rev-vdW-DF2 predicts that HCl adsorbed on Si-terminated PtSi(011) (axes b < a < c) precovered with 6.3 Cl per nm² (1.58 nm² cell) has a Cl-H bond length of the adsorbed species of 1.30 Å.